DFT-r2SCAN run on Ag2PS3 (P2_1/c, #14) finished: electron effective mass in a direction tilted 11 degrees from the a axis = 1.1 m_e, electron mass 11° off the ab-plane normal = 1.8 m_e, effective mass of electrons along the crystallographic b axis = 3.2 m_e
r2SCAN+U+rVV10 run on FeOBr (Pmmn) finished: effective electron mass in the a direction = 0.89 m_e
DFT-r2SCAN run on Ni9IrGa2 (P4/mmm) finished: occupation n_4p per Ga atom = 2.6, centre of gravity of the occupied Ga 4p states with respect to the Fermi energy = -4.41 eV
DFT-HSE06 run on TlCdCoCl5 (C2/c, #15) finished: size of the largest magnetic moment inside any cobalt atomic sphere = 2.60 μ_B
r2SCAN+rVV10 run on Sn(SO4)2 (C2/m, #12) finished: occupation n_5s per Sn atom = 0.7, VBM-referenced center of mass of the occupied Sn 5s partial DOS = -7.89 eV, occupation n_5p per Sn atom = 0.9, VBM-referenced center of mass of the occupied Sn 5p partial DOS = -5.67 eV, occupation n_3p per S atom = 1.3, VBM-referenced center of mass of the occupied S 3p partial DOS = -5.89 eV
DFT-r2SCAN run on Y2Pt4CuAl3 (P-4m2) finished: real relative permittivity (n² − k²) at 633 nm = -8.1, ε″(633 nm) = 15
DFT-r2SCAN run on LaPdZn4 (Pmma, #51) finished: intraband plasma frequency = 4.17 eV, rms band velocity at the Fermi level = 4.87 ×10⁵ m/s, ρ0 × λ = 15.1 ×10⁻¹⁶ Ω m², lowest free-carrier plasma energy = 3.53 eV, largest principal value of ωp = 4.72 eV, ρλ product along the best axis = 12.7 ×10⁻¹⁶ Ω m²
DFT-r2SCAN run on Mg6Pd5Sn (Immm, #71) finished: average Mg Bader charge = 1.58 e, average Pd Bader charge = -1.68 e, average Sn Bader charge = -1.09 e